hydroxylated rutile SnO2(110), with 4.7 terminal OH and 4.7 bridging OH per nm², ordered monolayer of the aminosilane C12H29NSi (O-H* + R-SiMe2(NMe2) → O-SiMe2R* + HNMe2, R = octyl), 2.33 molecules per nm², 1 per cell by optB88-vdW on rev-vdW-DF2 geometries (remark: this kind of calculation missed its lab check; sensitive to the slab's thickness; such changes were mostly too negative) → coating-induced vacuum level shift without band bending -0.25 eV
bare α-Al2O3(0001), ordered monolayer of the carboxylic acid C12H25NO2 (R-COOH → RCOO* + H*, R = 11-aminoundecyl, H* on a surface anion), 5.11 molecules per nm², 1 per cell by rev-vdW-DF2 (remark: this kind of calculation missed its lab check; such changes were mostly too negative) → coating-induced vacuum level shift without band bending -0.54 eV
clean aluminum (111) surface, ordered monolayer of the phosphonic acid C2H7O3P (R-PO(OH)2 → RPO3H* + ½ H2, R = ethyl), 4.84 molecules per nm², 1 per cell by rev-vdW-DF2 (remark: this kind of calculation missed its lab check; such changes were mostly too negative; a thicker slab binds a little more weakly) → work function shift ΔΦ on coating -2.14 eV
bare tetragonal SrTiO3(001), TiO2-ended, ordered monolayer of the sulfonic acid C8H18O3S (R-SO3H → RSO3* + H*, R = octyl, H* on a surface anion), 2.2 molecules per nm², 2 per cell by BEEF-vdW on rev-vdW-DF2 geometries (remark: this kind of calculation missed its lab check; such changes were mostly too negative) → coating-induced vacuum level shift without band bending -0.01 eV
bare (101̄0)-oriented GaN surface, ordered monolayer of C6H6O (R-OH → RO* + H*, R = phenyl, H* on a surface anion), 3.04 molecules per nm², 1 per cell by BEEF-vdW on rev-vdW-DF2 geometries (remark: this kind of calculation missed its lab check; such changes were mostly too negative) → coating-induced vacuum level shift without band bending -0.79 eV
bare Pt(111), ordered monolayer of the thiol C11H24OS (R-SH → RS* + ½ H2, R = 11-hydroxyundecyl), 3.75 molecules per nm², 1 per cell by r2SCAN+rVV10 on rev-vdW-DF2 geometries (remark: this kind of calculation missed its lab check; such changes were mostly too negative) → work function shift ΔΦ on coating -2.23 eV
clean iridium (111) surface, ordered monolayer of the alcohol C12H26O (R-OH → RO* + ½ H2, R = dodecyl), 4.49 molecules per nm², 2 per cell by rev-vdW-DF2 (remark: this kind of calculation missed its lab check; such changes were mostly too negative) → work function shift ΔΦ on coating -1.51 eV
bare Ag(111), ordered monolayer of the thiol C11H25NS (R-SH → RS* + ½ H2, R = 11-aminoundecyl), 4.63 molecules per nm², 1 per cell by r2SCAN+rVV10 on rev-vdW-DF2 geometries (remark: this kind of calculation missed its lab check; without the metal adatoms that real thiolates bind; such changes were mostly too negative) → work function shift ΔΦ on coating -0.98 eV
clean wz-ZnO(101̄0) surface, ordered monolayer of the thiol C6HF5S (R-SH → RS* + H*, R = pentafluorophenyl, H* on a surface anion), 2.98 molecules per nm², 1 per cell by optB88-vdW on rev-vdW-DF2 geometries (remark: this kind of calculation missed its lab check; such changes were mostly too negative) → coating-induced vacuum level shift without band bending 0.28 eV
clean rhodium (111) surface, ordered monolayer of the sulfonic acid C18H38O3S (R-SO3H → RSO3* + ½ H2, R = octadecyl), 4.02 molecules per nm², 1 per cell by BEEF-vdW on rev-vdW-DF2 geometries (remark: this kind of calculation missed its lab check; such changes were mostly too negative) → work function shift ΔΦ on coating -2.43 eV
clean nickel (111) surface, ordered monolayer of the thiol C12H10S (R-SH → RS* + ½ H2, R = biphenyl-4-yl), 3.85 molecules per nm², 2 per cell by r2SCAN+rVV10 on rev-vdW-DF2 geometries (remark: this kind of calculation missed its lab check; such changes were mostly too negative) → work function shift ΔΦ on coating -1.38 eV
clean cobalt (0001) surface, ordered monolayer of the alkyne C12H5F17 (R-C≡CH → RCC* + ½ H2, R = 1H,1H,2H,2H-perfluorodecyl), 3.17 molecules per nm², 1 per cell by optB88-vdW on rev-vdW-DF2 geometries (remark: this kind of calculation missed its lab check; such changes were mostly too negative; noisy by about 0.05 eV) → work function shift ΔΦ on coating 0.14 eV
bare monoclinic ZrO₂(1̄11) substrate, ordered monolayer of the phosphonic acid C6H6F9O3P (R-PO(OH)2 → RPO3H* + H*, R = 1H,1H,2H,2H-perfluorohexyl, H* on a surface anion), 2.25 molecules per nm², 1 per cell by BEEF-vdW on rev-vdW-DF2 geometries (remark: this kind of calculation missed its lab check; such changes were mostly too negative; protons moved, so the layer isn't quite the equation's product) → coating-induced vacuum level shift without band bending 0.29 eV
clean TiO₂ anatase (101), ordered monolayer of the thiol C6H5F9S (R-SH → RS* + H*, R = 1H,1H,2H,2H-perfluorohexyl, H* on a surface anion), 2.58 molecules per nm², 1 per cell by optB88-vdW on rev-vdW-DF2 geometries (remark: this kind of calculation missed its lab check; such changes were mostly too negative; protons moved, so the layer isn't quite the equation's product) → coating-induced vacuum level shift without band bending -0.60 eV
pristine (0001) surface of hexagonal La₂O₃, ordered monolayer of the carboxylic acid C11H5F17O2 (R-COOH → RCOO* + H*, R = 1H,1H,2H,2H-perfluorodecyl, H* on a surface anion), 2.49 molecules per nm², 1 per cell by r2SCAN+rVV10 on rev-vdW-DF2 geometries (remark: this kind of calculation missed its lab check; such changes were mostly too negative; includes a rearrangement of the surface) → coating-induced vacuum level shift without band bending 0.49 eV
bare Au(111), ordered monolayer of the phosphonic acid C11H25O4P (R-PO(OH)2 → RPO3H* + ½ H2, R = 11-hydroxyundecyl), 4.58 molecules per nm², 1 per cell by rev-vdW-DF2 (remark: this kind of calculation missed its lab check; such changes were mostly too negative; without the herringbone reconstruction) → work function shift ΔΦ on coating -0.92 eV
bare RuAl(110), ordered monolayer of the thiol C18H38S (R-SH → RS* + ½ H2, R = octadecyl), 3.99 molecules per nm², 1 per cell by rev-vdW-DF2 (remark: this kind of calculation missed its lab check; r2SCAN+rVV10's magnetism here may be an artefact; such changes were mostly too negative) → work function shift ΔΦ on coating -1.24 eV